Simulation summary

1. C9H7NaO7 in P-1: r2SCAN+rVV10 shear modulus 11.5 GPa, Young's modulus 30.1 GPa, Poisson ratio 0.31, density 1.81 g/cm³, hydrostatic bulk modulus 20.9 GPa, universal anisotropy index 5.3
2. stannite-type GaZn₂CuS₄: r2SCAN shear modulus 37.4 GPa, Young's modulus 97.3 GPa, Poisson ratio 0.30, density 4.27 g/cm³, hydrostatic bulk modulus 81.9 GPa, universal anisotropy index 0.85
3. BaNiSnGe2 in I4mm: r2SCAN shear modulus 40.0 GPa, Young's modulus 101 GPa, Poisson ratio 0.26, density 6.91 g/cm³, hydrostatic bulk modulus 70.5 GPa, universal anisotropy index 0.12
4. Ga₂NiTa₆ in #189: r2SCAN shear modulus 103 GPa, Young's modulus 266 GPa, Poisson ratio 0.29, density 14.3 g/cm³, hydrostatic bulk modulus 208 GPa, universal anisotropy index 0.10
5. IrCaBa₂ in #71: r2SCAN+rVV10 shear modulus 10.4 GPa, Young's modulus 25.8 GPa, Poisson ratio 0.24, density 4.99 g/cm³, hydrostatic bulk modulus 13.7 GPa, universal anisotropy index 1.7
6. Rh₆LaGeSi₃ in #187: r2SCAN shear modulus 89.0 GPa, Young's modulus 233 GPa, Poisson ratio 0.31, density 9.17 g/cm³, hydrostatic bulk modulus 204 GPa, universal anisotropy index 0.11
7. C₆H₄AgN₅ in #2: r2SCAN+rVV10 shear modulus 8.2 GPa, Young's modulus 21.8 GPa, Poisson ratio 0.33, density 2.56 g/cm³, hydrostatic bulk modulus 15.0 GPa, universal anisotropy index 6.5
8. C₁₁H₁₁Br₂N₂Sb in #11: r2SCAN+rVV10 shear modulus 5.3 GPa, Young's modulus 13.9 GPa, Poisson ratio 0.31, density 2.34 g/cm³, hydrostatic bulk modulus 11.0 GPa, universal anisotropy index 2.8
9. Al₂InB₂₈ in #1: r2SCAN shear modulus 177 GPa, Young's modulus 405 GPa, Poisson ratio 0.14, density 3.17 g/cm³, hydrostatic bulk modulus 188 GPa, universal anisotropy index 0.24
10. Sm₇Li₈Ge₁₀ in #65: r2SCAN shear modulus 52.6 GPa, Young's modulus 125 GPa, Poisson ratio 0.19, density 6.17 g/cm³, hydrostatic bulk modulus 65.9 GPa, universal anisotropy index 0.31
11. GaPt₂La₂ in #65: r2SCAN shear modulus 26.3 GPa, Young's modulus 71.2 GPa, Poisson ratio 0.35, density 10.1 g/cm³, hydrostatic bulk modulus 79.6 GPa, universal anisotropy index 0.95
12. Al₄NiMn₃ in #123: r2SCAN shear modulus 81.7 GPa, Young's modulus 194 GPa, Poisson ratio 0.19, density 5.18 g/cm³, hydrostatic bulk modulus 102 GPa, universal anisotropy index 1.6